Simulation summary

Nb₄AgSnC₂ (P6̄m2), point defect Ag_Sn[0], supercell size: 32 atoms | r2SCAN | average displacement of first-nearest-neighbor atoms away from the defect site 0.001 Å | maximum host-atom displacement Δr_max 0.017 Å